## monoclinic PuCa₂BaCl₈ in #10
r2SCAN+rVV10 results
magnetic moment: 0.50 μB/atom